a shorted capacitor of tetragonal (P4mm) PbZr0.5Ti0.5O3 (001) between Co-ended CoAl(001) electrodes (16 cation planes thick, ending in (Zr,Ti)O2 below and PbO above, ordered alloy, CsCl-type CoAl strained to fit the film, abrupt single-domain model, polarized away from the top interface, at the interface that the polarization points toward) was studied in r2SCAN+rVV10 (remark: not checked against measurements), where its areal density of contacts between oxygen in the film and cobalt in the electrode equals 12.6 per nm², its shortest O(film)–Co(electrode) distance equals 1.96 Å, its avg. contact length, film O to electrode Co equals 1.96 Å, its areal density of contacts between titanium in the film and cobalt in the electrode equals 12.6 per nm², its shortest Ti(film)–Co(electrode) distance equals 2.57 Å and its avg. contact length, film Ti to electrode Co equals 2.58 Å.